Simulation summary

At the HSE06 level, NiAg2Cu2Ir2 (P1) (Cm order with 46% unlike pairs) (remark: doubtful: it includes the strain energy of another functional's geometry) shows an energy relative to the Cm ordering with 82% unlike pairs of -122.3 meV per atom. At the HISS level, OSY (P1) (remark: doubtful: it includes the strain energy of another functional's geometry) shows an energy relative to the Cm ordering with 82% unlike pairs of -142.7 meV per atom.